{"compound": "KCs3HBr5", "space_group": "P63/m", "method": "r²SCAN+rVV10", "mean atomic volume [Å³/atom]": 34.5}
{"compound": "TlCs2SbI6", "space_group": "R-3", "method": "r²SCAN+rVV10", "electron density-of-states effective mass [m_0]": 0.80, "m*e along the lightest axis [m_0]": 0.35, "electron effective mass in the heaviest direction [m_0]": 0.42, "energy of the next band above the CBM at the same k-point, relative to the CBM [eV]": 0.00, "m*_DOS,h [m_0]": 0.18, "mh* along the lightest direction [m_0]": 0.17}
{"compound": "RhAg2TlF6", "space_group": "R3", "method": "r2SCAN meta-GGA", "density [g/cc]": 7.09, "decomposition energy ΔEd (compound minus competing phases) [meV/atom]": -4, "crystal binding energy relative to isolated atoms [eV atom⁻¹]": 3.47}
{"compound": "Li5Ti3Ge2B5O20", "space_group": "C2", "method": "r2SCAN meta-GGA", "formation enthalpy [eV atom⁻¹]": -2.59}
{"compound": "InLi3Te2I2", "space_group": "R-3m", "method": "r²SCAN+rVV10", "formation enthalpy [eV atom⁻¹]": -1.01}
{"compound": "SnIn2La", "space_group": "P4/mmm", "method": "GGA-PBEsol", "ρph(300 K) along the most conductive axis [μΩ-cm]": 13.21, "ratio of the largest to the smallest principal resistivity": 1.09, "phonon-limited electrical resistivity at 77 K from the Ziman formula [μΩ-cm]": 2.94, "phonon-limited TCR at room temperature [% per K]": 0.343, "τ_Drude(300 K) [fs]": 9.0, "plasma frequency (PBEsol) [eV]": 6.22}
{"compound": "OsThPO", "space_group": "P4/nmm", "method": "PBEsol, at 300 K with vibrations", "PBEsol volume at room temperature including vibrational effects [Å³/atom]": 16.04}
{"compound": "2H-NbLiS2", "space_group": "P63/mmc", "system": "temperature: 300, bands: hse06, carriers: holes, doping: 19", "method": "r²SCAN's bands fitted to HSE06's (with spin-orbit coupling)", "HSE06+SOC band gap of the bands used [eV]": 1.14}
{"compound": "Ga2Ti2C", "space_group": "P63/mmc", "system": "wavelength: 532, thickness: 10", "method": "GGA-PBEsol", "chroma C*": 3, "solar absorptance of a flat surface [%]": 42, "visible light transmittance of a film 10 nm thick [%]": 18, "width of the energy window where the principal components of Re ε differ in sign [eV]": 0.00, "reflectivity difference ΔR between polarisations at λ = 532 nm [points]": 4}
{"compound": "TaSr3KO6", "space_group": "R-3c", "method": "r²SCAN, of the electrons alone, at long wavelengths", "index of refraction (n)": 1.909, "birefringence magnitude": 0.026}
{"compound": "PbO", "space_group": "P213", "method": "r²SCAN+rVV10", "magnetic moment [Bohr magnetons per atom]": 0.00}
{"compound": "ZrTeS2", "space_group": "P21/m", "method": "HSE06 hybrid DFT", "calculated band gap [eV]": 0.57}
{"compound": "SnHgBa2", "space_group": "Fm-3m", "method": "r2SCAN meta-GGA", "density [g/cc]": 6.55, "decomposition energy ΔEd (compound minus competing phases) [meV/atom]": -32, "crystal binding energy relative to isolated atoms [eV atom⁻¹]": 2.70}
{"compound": "Li2PNS2", "space_group": "Cmc21", "method": "r2SCAN meta-GGA", "mean atomic volume [Å³/atom]": 15.8}
{"compound": "PdSb2", "space_group": "Pnnm", "method": "r2SCAN meta-GGA", "⟨σ_abs⟩/V over the 700–1350 nm band for a small sphere in H₂O [μm² per μm³]": 4.1, "⟨σ_abs⟩/V over the 400–700 nm band for a small sphere in H₂O [μm² per μm³]": 10.8}
{"compound": "MnPtI6", "space_group": "R-3", "method": "r²SCAN+U, averaged at 300 K", "mean hole effective mass mh* [m_0]": 1.43}
{"compound": "VAgF6", "space_group": "R-3", "method": "r²SCAN+rVV10", "density [g/cc]": 4.79, "decomposition energy ΔEd (compound minus competing phases) [meV/atom]": 9, "crystal binding energy relative to isolated atoms [eV atom⁻¹]": 4.24}
{"compound": "ScZr5", "space_group": "P-62m", "method": "GGA-PBEsol", "mean linear thermal expansion coefficient at room temperature (full QHA, PBEsol) [10⁻⁶/K]": 6.7, "magnitude ratio of negative to positive mode contributions to the CTE at room temperature (PBEsol) [%]": 0.0}
{"compound": "Mo2LiH3", "space_group": "P-3m1", "method": "r2SCAN meta-GGA", "mean atomic volume [Å³/atom]": 8.8}
{"compound": "MoTc4", "space_group": "P-3m1", "method": "r²SCAN+rVV10", "mean atomic volume [Å³/atom]": 14.5}
{"compound": "In3Cs2", "space_group": "I4/mmm", "method": "r2SCAN meta-GGA", "density [g/cc]": 4.98, "decomposition energy ΔEd (compound minus competing phases) [meV/atom]": -16, "crystal binding energy relative to isolated atoms [eV atom⁻¹]": 2.02, "electronic density of states at the Fermi level N(EF) [per eV per atom]": 0.03}
{"compound": "ZrK2F6", "space_group": "P-62m", "method": "r²SCAN+rVV10", "formation enthalpy [eV atom⁻¹]": -3.71}
{"compound": "SnS", "space_group": "Ama2", "method": "r²SCAN+rVV10", "magnetic moment [Bohr magnetons per atom]": 0.00}
{"compound": "NbCuCl6", "space_group": "R3", "method": "the Bethe-Salpeter equation (on r²SCAN's bands)", "S1 exciton binding energy (BSE) [eV]": 0.603, "total oscillator strength of the first bright excitonic transition [per nm³]": 1.01, "oscillator strength f of the lowest-energy bright exciton, maximized over light polarization [per nm³]": 1.5, "exciton singlet–triplet splitting [meV]": 43.3}